Within RPBE//rev-vdW-DF2, the reaction Al(Me-amd)Cl2* → AlCl2* + Me-amd* on Al/Rh-terminated RhAl(110) (Me-amd: N,N'-dimethylacetamidinate) (remark: this method puts whole depositions too far uphill) is found to have a reaction energy E_rxn, non-interacting separate adsorbates of -0.11 eV.
Within r²SCAN+rVV10, the reaction Si-H* + AsH3 → Si-AsH2* + H2 on 2×1 reconstruction of the Si₀.₅Ge₀.₅ (100) surface terminated with one hydrogen per dimerized atom (simulation cell cross-section 1.22 nm²) (remark: not checked against measurements; one random arrangement of the alloy) is found to have a ΔE_rxn (separated reactants → adsorbed products) of -0.43 eV, an overall reaction energy, separated reactants to separated products of -0.41 eV and a reaction energy for desorption of the gaseous product of 0.01 eV.